Computed values

Task: estimate the r2SCAN result for Hf4Ti3In2PbB6N2 (P3m1).
Answer: net magnetic moment μ 0.00 Bohr magnetons per atom